Computed values

## Li2NbAsO6 (space group #146)
GGA-PBE results
remark: without LO-TO splitting
maximum zone-center phonon frequency (no LO-TO splitting): 725 1/cm

## MoIrGe2 (space group #4), -1.6% biaxial strain parallel to (001)
PW91 results
calculated bandgap: 0.0 eV

## ordered W0.5Mo0.5S0.75Se1.25 (space group #156), at p = 8 GPa
PBE+D3(BJ) results
remark: without LO-TO splitting
maximum zone-center phonon frequency (no LO-TO splitting): 456 1/cm

## ordered Mg0.5Cd0.25Zn0.25O (space group #6), +1.6% biaxial strain parallel to (001)
GGA-PBEsol results
remark: doubtful
static dielectric constant: 8

## Ca2SrTi3O9 (space group #38), ε_[100] = -1.5%, uniaxial
rigid-ion Morse (force field) results
remark: doubtful
strain energy: 1.744 meV/atom
uniaxial stress (tension positive): -3.231 GPa

## LiAu2 (space group P6/mmm)
GGA-PBEsol results
lowest optical phonon frequency at Γ (imaginary shown as negative): -34.67 1/cm

## Sr4NiMoO8 (space group #65)
r²SCAN results
net magnetization: 0.1 μ_B/atom

## HfZr2S6 (space group #164)
r²SCAN+D3(BJ) results
electron band mass: 0.68 m_0

## K2Pb2PSb (space group P3m1)
rev-vdW-DF2 results
cell volume per atom: 36 Å³ per atom

## orthorhombic perovskite barium titanate, ε_biax = +2% in the (010) plane, all other strains zero
PET-OMAD-S+D3(BJ) (machine-learned potential) results
strain energy: 10.63 meV/atom
mean in-plane stress σ∥ (positive = tensile): 6.462 GPa

## TiNbRu4Al2 (space group P4/mmm)
PET-OMAD-S (machine-learned potential) results
bulk elastic modulus: 215 GPa

## BaCu (space group P63/mmc)
GGA-PBE results
unit-cell edge length a: 4.486 Å
c-axis length: 16.73 Å
crystallographic density Dx: 4.574 g cm⁻³
average nearest-neighbour interatomic distance: 2.964 Å
smallest separation between any copper atom and another atom: 2.590 Å
observed: a = 4.499, c = 16.25 Å

## TiZr2S3Se3 (space group P3m1)
GGA-PBEsol results
remark: doubtful: it includes the strain energy of another functional's geometry
ΔHf: -1.4 eV/atom

## ordered Sn0.5Si0.5O2 (space group #3), +1% biaxial strain parallel to (001)
GGA-PBE results
remark: doubtful
harmonic average of the effective mass of holes over crystal directions: 8.359 m_0

## Cu3Mn (space group #47)
GGA-PBEsol results
remark: not the ground state
calculated bandgap: 0.0 eV

## Ni3Sn2Bi2 (space group #12)
PET-OMAD-S (machine-learned potential) results
cell volume per atom: 19 Å³ per atom